DFT results

## Sc2Mn2Si2C [C2/m]
DFT-r2SCAN results
shortest Mn–C bond length: 1.82 Å
shortest Mn–Si bond length: 2.31 Å
shortest Sc–C bond length: 2.41 Å